near-interface O vacancy with added NH, for a-La2O3 on a-SiO2, 1.8 Å into the amorphous La2O3 from interface 1 by HISS (remark: one site in one model; a metastable level in HSE06; the glass itself may hold the carrier; the same calculation in HSE06 missed its lab check) → 0/-1 CTL referenced to the VBM of amorphous La2O3 4.90 eV